First-principles data

## gaseous Mo(OiPr)5
ωB97M-V//PBE0-D3(BJ) results
ground-state spin multiplicity: 2

## gaseous MoCp(CO)⁻, anion of: carbonyl(cyclopentadienyl)molybdenum
ωB97M-V//ωB97X-D3(BJ) results
remark: a ground state's spin is unsure
ground-state spin multiplicity: 5

## gaseous Y(OH), name: hydroxoyttrium
ωB97M-V//ωB97X-D3(BJ) results
ground-state spin multiplicity: 1

## gaseous Rh(OMe)2⁺, rearranged, cation of: dimethoxorhodium
ωB97M-V//ωB97X-D3(BJ) results
ground-state spin multiplicity: 1

## gaseous ReBr6
ωB97M-V//PBE0-D3(BJ) results
remark: spin-orbit coupling is treated only roughly
ground-state spin multiplicity: 2

## gaseous FeCpH(CO)2
ωB97M-V//PBE0-D3(BJ) results
ground-state spin multiplicity: 1

## gaseous Ge(OMe)⁻, anion of: methoxogermanium
ωB97M-V//ωB97X-D3(BJ) results
ground-state spin multiplicity: 3

## gaseous Cr(CO)3⁻, anion of: tricarbonylchromium
ωB97M-V//ωB97X-D3(BJ) results
remark: a ground state's spin is unsure
ground-state spin multiplicity: 6

## gaseous Mo(PF3)5⁺, cation of: pentakis(trifluorophosphine)molybdenum
ωB97M-V//ωB97X-D3(BJ) results
ground-state spin multiplicity: 2

## gaseous IrCl2Br2⁺, cation of: dibromodichloroiridium
ωB97M-V//ωB97X-D3(BJ) results
ground-state spin multiplicity: 1

## gaseous SiCl(OMe), name: chloro(methoxo)silicon
ωB97M-V//ωB97X-D3(BJ) results
ground-state spin multiplicity: 1

## gaseous HfCl(NMe2)2⁻, anion of: chlorobis(dimethylamido)hafnium
ωB97M-V//ωB97X-D3(BJ) results
ground-state spin multiplicity: 1